Computed values

Task: estimate the collision-limit rate theory on PW6B95-D3(BJ)//ωB97X-D3(BJ) result for the gas-phase protolysis SnCl2 + (CH3)2NNH2 → Sn(CH3N(CH3)NH)Cl + HCl (remark: the same calculation in ωB97M-V missed its lab check on rates; no saddle was found, and the real rate may be far lower).
Answer: log10 k∞ at 100 °C (upper limit, k∞ in cm³ molecule⁻¹ s⁻¹) -21.5, log10 k∞ at 200 °C (upper limit, k∞ in cm³ molecule⁻¹ s⁻¹) -19.3, log10 k∞ at 300 °C (upper limit, k∞ in cm³ molecule⁻¹ s⁻¹) -17.8 and log10 k∞ at 400 °C (upper limit, k∞ in cm³ molecule⁻¹ s⁻¹) -16.8

Q: What does r2SCAN+rVV10 give for the etch step (*O)3Si(CH3) + HF(g) → (*O)2SiF(CH3) + *OH (HF breaking the Si-O back bond) on Si-CH3-terminated α-cristobalite SiO2(101) at 4.9 groups nm⁻² (1.63 nm² cell) (remark: charges from the smooth valence density)?
A: The total Bader charge Q of the gas-derived atoms in the adsorbed-product structure is -0.17 e.